When SnNb3(PO4)6 [R3, #146] is calculated with r2SCAN, the magnetization is 0.024 T.
We ran r²SCAN+U on Ag2UBr6 [R-3] and found that its magnetization is 0.082 T.
When Tutton salt K2Co(SeO4)2·6H2O is calculated with r²SCAN+U, the magnetization is 0.10 T.
We ran r2SCAN on Mg2Ni7 [C2/m, #12] and found that its magnetization is 0.34 T and its spin polarization at E_F is -56 %.
When TiMnPd14 [P4/mmm] is calculated with r2SCAN, the magnetization is 0.28 T and the spin polarization at E_F is -22 %.
When Hf2TaFe5B2 [P4/mbm] is calculated with r2SCAN, the magnetization is 0.11 T and the spin polarization at E_F is -26 %.
When Cs3Na2YF9 [P-3m1, #164] is calculated with r2SCAN, the magnetization is 0.042 T and the spin polarization at E_F is -100 %.
We ran r2SCAN on V5Cr4Mn [P4/mmm, #123] and found that its magnetization is 0.26 T and its spin polarization at E_F is -69 %.
When Ca6Mg2N [Fm-3m, #225] is calculated with r2SCAN, the magnetization is 0.040 T and the spin polarization at E_F is 17 %.
We ran r²SCAN+U on Y2NpPuO8 [P-1, #2] and found that its magnetization is 0.38 T.
When Rh3IrZn [C2/m] is calculated with r2SCAN, the magnetization is 0.020 T and the spin polarization at E_F is -4 %.
When MnNb(PO4)2 [P21/m, #11] is calculated with r²SCAN+U, the magnetization is 0.31 T.